{"compound": "Mg₄NiRh", "space_group": "I422", "method": "DFT-r2SCAN", "n(Ni 3d) per atom summed over filled states": 9.1, "occupied Ni 3d band center relative to the Fermi level [eV]": -1.34, "n(Rh 4d) per atom summed over filled states": 9.0, "occupied Rh 4d band center relative to the Fermi level [eV]": -2.21}
{"compound": "C₂₆H₂₄N₂NiO₂S₄", "space_group": "P1̄", "method": "r2SCAN+rVV10 shifted to the HSE06 gap", "long-wavelength index of refraction": 1.84, "electronic dielectric constant": 3.39, "refractive index at 589 nm": 1.89, "optical birefringence (λ → ∞)": 0.325, "birefringence Δn at 589 nm": 0.371, "Abbe's number": 22}
{"compound": "Y2Au5Zn5", "space_group": "Pmmm", "method": "DFT-r2SCAN", "spectral reflectance R(λ) at 450 nm [%]": 42, "spectral reflectance R(λ) at 550 nm [%]": 52, "spectral reflectance R(λ) at 633 nm [%]": 67, "spectral reflectance R(λ) at 650 nm [%]": 68}
{"compound": "MnCrGeO6", "space_group": "P42nm", "method": "r2SCAN+U", "dE_g/dP [meV/GPa]": 13.4, "theoretical bandgap volume deformation potential α_V [eV]": -3.36, "theoretical V(∂E_g^dir/∂V) [eV]": -2.96, "slope of ln(magnetic moment) vs. ln(volume)": 0.53, "bulk modulus (K) [GPa]": 252}